First-principles data

amorphous In-Ga oxide (In:Ga = 2:1), 13 O atoms (those within 4 Å of the defect) at interstitial H (charge -1; as H on metal; nearest metals In at 1.8 Å, In at 2.0 Å, In at 2.1 Å, Ga at 3.2 Å and In at 3.5 Å) | DFT (r2SCAN) (remark: not checked against measurements; a learned potential made the glass; usually not the lowest form at this charge; without the cell's charged background, about 0.2 eV higher per unit of positive charge) | mean initial-state O 1s binding-energy shift (relative to the same atoms without the defect) 0.01 eV
gas-phase silylation reaction RhCl3 + SiHCl3 → Rh(SiCl3)Cl2 + HCl | r2SCAN-D4//ωB97X-D3(BJ) (remark: not checked against measurements; the saddle lies below the separated products; a ground state's spin is unsure) | activation enthalpy at 298 K (from separated reactants, singlet path) -78.5 kJ/mol
ZrSiO4 (I41/amd), H_i-H_i pair, charge +1, spin 1/2, about C1 symmetry, nucleus: H with 1 O at 0.99 Å, part of the defect, 2.91 Å from the atom with the most spin | hybrid DFT (HSE06) (remark: this charge is never the stable one) | isotropic ¹H hyperfine coupling a 3.14 MHz | axial ¹H hyperfine coupling b (A∥ = a + 2b) 2.54 MHz | net spin on the atom (in its Voronoi cell) 0.003 electrons | net s spin on the atom (in its PAW sphere) 0.001 electrons
dissociation of adsorbed AlCl3 into adsorbed AlCl2 and Cl on Ni(111) | harmonic transition-state theory on optB88-vdW//rev-vdW-DF2 (remark: the same calculation in rev-vdW-DF2 missed its lab check on barriers; it probably has a faster way to split; DFT didn't follow the whole path) | log10 of the forward rate constant in s⁻¹ (200 °C) 12.0 | log10 of the forward rate constant in s⁻¹ (300 °C) 12.0 | log10 of the forward rate constant in s⁻¹ (400 °C) 12.1 | log10 of the backward rate constant in s⁻¹ (300 °C, per site at unit coverages) 10.4 | log10 of the reaction probability per collision from the gas (300 °C) 0.0
ScAl (Pm-3m), free-standing 1.52 nm diameter [100] nanowire, 32 atoms per repeat, as Al16Sc16 | DFT (r2SCAN) (remark: magnetic here, unlike the bulk, perhaps spuriously) | mean change in bond length on relaxing from the ideal cut -0.3 % | largest distance between nuclei across the wire 13.6 Å
wurtzite GaN with Ca on 8.33% of the cation sites and Zr on 8.33% of the cation sites, (0001) film at 0% biaxial strain, one quasi-random Ga40Ca4Zr4N48 cell | r2SCAN+rVV10 | mean internal parameter u 0.3818
H-terminated 4H-SiC(0001) (one H per surface Si atom), band of the rock of CH3 bonded to N (mixed with the antisymmetric N-C stretch of CH3 bonded to N; the 3rd highest in wavenumber of 3 such; 6 modes per cell) at the reacting site after the step Si-H* + Hf(NMe2)4 → Si-Hf(NMe2)3* + HNMe2, 1.0 nm² supercell | r2SCAN+rVV10 (remark: the product may have lower forms) | harmonic wavenumber of the band's lowest mode 1070 cm-1 | harmonic wavenumber of the band's highest mode 1094 cm-1
an O vacancy near the interface of SiO2 on Si0.5Ge0.5(001) strained to Si, 5.7 Å into the amorphous SiO2 from interface 1, total charge +1, reaction: Si-H-Si → Si-Si + H on a nearby anion | DFT (r2SCAN) (remark: one path at one site in one model; the products have a lower arrangement; not checked against measurements) | reverse barrier 1.43 eV | reaction energy (final less initial state) 1.04 eV
alpha-Al2O3 (R-3c), N_O-C_O pair, global-minimum configuration found for each charge state | hybrid DFT (HSE06) (remark: the spin is unsure; the supercell may bias an open shell's anisotropy; not checked against measurements) | slope of the formation energy with tensile biaxial strain in the (001) plane (charge +1, Fermi level at the valence band top) -150 meV/% | slope of the formation energy with tensile strain under uniaxial stress along [100] (charge +1, Fermi level at the valence band top, minimum over orientations) -80 meV/% | slope of the formation energy with tensile strain under uniaxial stress along [100] (charge +1, Fermi level at the valence band top, maximum over orientations) -20 meV/%
amorphous oxide with a metal composition of In:Ga:Zn = 3:2:1, In atom (bonded to 5 O and 1 H; to 6 O without the defect; 1.86 Å from the defect) at interstitial H (charge -1; as H on metal; nearest metals Zn at 1.6 Å, In at 1.9 Å, In at 2.8 Å, Ga at 3.1 Å and In at 3.4 Å) | DFT (r2SCAN) (remark: not checked against measurements; a learned potential made the glass; usually not the lowest form at this charge; includes a lasting rearrangement of the glass; without the cell's charged background, about 0.2 eV higher per unit of positive charge; with the core hole its sign may differ) | initial-state In 1s binding-energy shift (relative to its element's mean in the defect-free film) 0.16 eV | initial-state In 1s binding-energy shift (relative to the same atom without the defect) 0.14 eV
GaAs (F-43m), interstitial H at the As core of the Frank partial of vacancy type, Burgers vector 1/3⟨111⟩, line along ⟨110⟩, fault plane (111), lowest core structure found, one defect per 16.0 Å of line | HSE06 on r2SCAN geometries (remark: not checked against measurements; includes the potential of a charged line, which depends on the cell) | transition level above the bulk valence band (+1/-1, at the core) 0.82 eV
monoclinic ZrO2, Pt_Zr defect, net magnetization 1 μB (q = -3), 0 μB (q = -4), metastable geometry for q = -3 | hybrid DFT (HSE06) (remark: it has rearranged away from the named sites; one charge is never the lowest (negative U); such energies were too low in their lab check) | vertical emission energy if radiative (electron capture at charge -3) 0.24 eV | vertical photoionization energy (electron release from charge -4) 2.91 eV
HCN(ad) → CN(ad) + H(ad) on Al/Ir-terminated IrAl(110) precovered with 15.6 × 10¹⁴ Al atoms/cm², 1.02 nm² surface supercell | harmonic transition-state theory on rev-vdW-DF2 (remark: this method missed its lab check on clean surfaces' barriers) | log10 of the forward rate constant in s⁻¹ (200 °C) -5.0 | log10 of the forward rate constant in s⁻¹ (300 °C) -1.8 | log10 of the forward rate constant in s⁻¹ (400 °C) 0.4 | log10 of the reaction probability per collision from the gas (300 °C) -4.2
reaction Ti(cyclo[CCHCHCHCHCH])(C6H6)* → Ti(C6H6)* + cyclo[CCHCHCHCHCH]* on Si-terminated TiSi(210) (axes b < c < a) | harmonic transition-state theory on RPBE//rev-vdW-DF2 (remark: an adsorbate's ring lies on the surface, and has nearly left its metal; the saddle has no imaginary mode on a rigid slab) | log10 of the forward rate constant in s⁻¹ (200 °C) 8.8 | log10 of the forward rate constant in s⁻¹ (300 °C) 9.5 | log10 of the forward rate constant in s⁻¹ (400 °C) 9.9
S on O's site near the interface of amorphous HfO2 on monolayer MoS2, 1.2 Å into the amorphous HfO2 from interface 1, at a site bonded to 3 Hf | HSE06+D3(BJ) (remark: one site in one model; a metastable level; includes a wider rearrangement of the stack; not converged with the cell's size; this method missed its lab check; includes rebonding) | mass-weighted displacement ΔQ between the charge states (+4/+3) 25.5 amu^½ Å
Si monovacancy in the vicinity of the Si0.75Ge0.25(001)/SiO2 interface with Si0.75Ge0.25 biaxially strained to the Si lattice parameter, z = 7.8 Å into Si0.75Ge0.25, with z = 0 at interface 1, site surrounded by 1 Ge and 3 Si nearest neighbours | DFT (r2SCAN) (remark: one site in one model; the same calculation in HSE06 missed its lab check) | transition level above valence band of Si0.75Ge0.25 (0/-1) 0.25 eV | transition level above valence band of Si0.75Ge0.25 (-1/-2) 0.53 eV
H-terminated Ge(111), reaction GeH3SiH3(g) + H* → GeH3* + SiH4(g) (exchange with a surface group; the molecule's Ge atom gives one of its own H atoms to the leaving group, and takes the surface's) at a surface Ge atom, surface cell area 1.25 nm² | r2SCAN+rVV10 (remark: not checked against measurements) | activation barrier (from the adsorbed state) 1.46 eV | transition-state energy (relative to the separated reactants) 1.26 eV | reverse barrier (from the adsorbed products) 1.80 eV | overall barrier (largest rise from any state to a later one, desorption included) 1.46 eV
pristine Cu(100), surface Cu atom (bonded to 8 Cu, and to Si of the adsorbate; level with the adsorbate-free surface's top heavy atom) beside reacted trisilylamine (split into H8NSi3 (on Cu) and H (on Cu)), θ = 0.99 nm⁻² | PBEsol ΔSCF on r2SCAN+rVV10 geometries (remark: its lab check passed, but had no case like this; other products may be lower) | core-level Cu 2p3/2 binding energy (from the Fermi level, calibrated to one measured line) 932.72 eV | core-level Cu 2p3/2 binding-energy shift (relative to the substrate's own line) -0.09 eV
amorphous Ga-Zn oxide (Ga:Zn = 1:5), O atom (bonded to 2 Ga and 1 Zn; 2.43 Å from the defect) at interstitial H (charge -1; as a hydroxyl; nearest metals Ga at 2.4 Å, Zn at 2.4 Å, Zn at 2.8 Å, Zn at 3.0 Å and Zn at 3.1 Å) | DFT (r2SCAN) (remark: such values missed their lab check; a learned potential made the glass; metals trap two of the electrons, and in HSE06 such forms are almost never as stable as charge +1; includes a lasting rearrangement of the glass) | quadrupole coupling C_Q of ¹⁷O 5.18 MHz | field-gradient asymmetry η 0.46
reaction MoCp(CO)2(NO)* → MoCp(CO)(NO)* + CO* on Mo(321) precovered with 6.6 CO per nm², 1.67 nm² surface supercell | RPBE//rev-vdW-DF2 (remark: the saddle has no imaginary mode on a rigid slab) | activation barrier from the adsorbed reactant 0.17 eV | energy of the transition state relative to the gas-phase reactant -1.34 eV | energy of the transition state less that on the clean surface, both relative to the gas 1.47 eV
a shorted capacitor of wurtzite Al0.86Sc0.14N (0001) between Rh(111) electrodes, 8 cation planes thick, ordered alloy with zigzag chains of the rarer cation, fcc Rh strained to fit the film, abrupt single-domain model | LDA on r2SCAN+rVV10 geometries (remark: not checked against measurements) | out-of-plane electric field in the film (negative if it opposes the polarization) 0.5 MV/cm
the gas-phase abstraction SiH(N(CH3)2)3 + H → Si(N(CH3)2)3 + H2 | ωB97M-V//ωB97X-D3(BJ) | Gibbs energy of reaction at 300 °C and 1 bar -50.2 kJ/mol | Gibbs energy of reaction at 400 °C and 1 bar -53.4 kJ/mol
gas-phase ligand-exchange reaction TiH2Br2 + BH3 → TiH3Br + BH2Br | collision-limit rate theory on ωB97M-V//ωB97X-D3(BJ) (remark: not checked against measurements; no saddle was found, and the real rate may be far lower; the pair may be trapped as a complex) | log10 of an upper bound on the reaction probability per collision (100 °C, high-pressure limit) -15.4 | log10 of an upper bound on the reaction probability per collision (200 °C, high-pressure limit) -12.1 | log10 of an upper bound on the reaction probability per collision (300 °C, high-pressure limit) -9.9 | log10 of an upper bound on the reaction probability per collision (400 °C, high-pressure limit) -8.3
nitrogen dangling bond with two Ga neighbours and one Al neighbour plus an added H atom, near the interface of Si3N4 grown on the polar faces of Al0.25Ga0.75N, depth 1.0 Å in the Al0.25Ga0.75N, N-polar (000-1) face against Si3N4, interface 2 | DFT (r2SCAN) (remark: one site in one model; a nearby site is lower; a lower state of another sort isn't counted; a lower structure may be missing; a form with H as a separate proton is probably lower; not checked against measurements) | binding energy (positive if bound) relative to a free H atom (charge 0 before and after) 4.10 eV | binding energy (positive if bound) relative to a free H atom (Fermi level at the VBM of Al0.25Ga0.75N) 4.10 eV
P substituting for Cl in free-standing monolayer BiOCl | rev-vdW-DF2 (remark: a further charge may be stable) | most stable charge with Fermi level in mid gap 2 e
hydroxylated hexagonal La2O3(0001) with a surface OH concentration of 10.0 × 10¹⁴ cm⁻², Cl atom (bonded to 2 La of the surface; accepting 2 H bonds from O) of reacted HCl (split into Cl (on La) and H (on O)), θ = 0.83 nm⁻² | r2SCAN ΔSCF on r2SCAN+rVV10 geometries (remark: not checked against measurements; one of several forms of this termination; the surface is metastable, as it has a lower form; other products may be lower) | initial-state part of the Cl 2p3/2 shift (relative to Cl bonded to H in gaseous HCl) -3.09 eV
reaction Al(N(CH3)2)I2* → AlI2* + N(CH3)2* on Al/Cu-terminated θ-CuAl2(101) | harmonic transition-state theory on RPBE//rev-vdW-DF2 | log10 of the forward rate constant in s⁻¹ (200 °C) 8.1 | log10 of the forward rate constant in s⁻¹ (300 °C) 9.0 | log10 of the forward rate constant in s⁻¹ (400 °C) 9.7 | log10 of the backward rate constant in s⁻¹ (300 °C, per site at unit coverages) 10.3 | log10 of the reaction probability per collision from the gas (300 °C) -1.8
one additional Ir atom in a densified amorphous SiO2 network, EF at midgap | HSE06 on r2SCAN geometries (remark: not checked against measurements; the glass is a bond-switching model) | most stable charge state 0.00 e
F-terminated Si(111) (one F per surface Si atom), etch step (*Si)2SiF2 + Br2(g) → (*Si)SiBrF2 + *SiBr (Br2 breaking the Si-Si back bond; once the site has reacted with 1 F2), 1.15 nm² supercell | r2SCAN+rVV10 (remark: not checked against measurements; an adsorbed atom starts beneath the surface) | adsorption energy before reaction (negative if bound) -0.23 eV
Ni occupying an Al site at the coincidence-site-lattice Σ3 (112)[1-10] symmetric tilt boundary in L1_2 Al3Sc, solute swapped for an Al atom 0.3 Å from the plane of the boundary, one per 1.64 nm² of boundary area | DFT (r2SCAN) (remark: not checked against measurements) | segregation energy from a substitutional site in bulk Al3Sc (negative if bound) 0.00 eV
Fe_6 cluster on the hydroxylated (-111) surface of monoclinic HfO2 with 2.3 nm⁻² terminal OH and 2.3 nm⁻² bridging OH, no reaction with the surface | HSE06+D3(BJ)//r2SCAN+rVV10 (remark: the same calculation in r2SCAN+rVV10 missed its lab check; rests on an intact structure that is metastable against reacting with the surface; the program warned about an electronic state; the flat form isn't level) | energy of the heaped or upright form less the flat-lying form -0.97 eV
elementary step SiH2* + * → SiH* + H* on tetragonal MoSi2(112) with Si termination | rev-vdW-DF2 | Si-H distance in the transition state (breaking bond) 2.00 Å | magnitude of the transition state's imaginary frequency (rigid slab) 447 cm-1 | net Bader charge on the adsorbate in the transition state -0.19 e | zero-point correction to the forward barrier -0.06 eV